DFT results

With LDA, we obtain for PtReSe4 (space group P3m1) a density of states within about 0.2 eV of the Fermi level of 0.602 states/eV per atom, a spin polarisation near the Fermi level of 66.81 % and a largest spin moment on one atom of 0.727 μB.